When one adsorbed Ir atom on a (111)-oriented Au substrate compressed by 1.5% along both in-plane directions is calculated with r²SCAN+rVV10 (remark: not checked against measurements; functionals disagree on its spin), the lowest hopping diffusion barrier is 0.093 eV and the energy barrier for the exchange mechanism with a surface atom is 0.636 eV.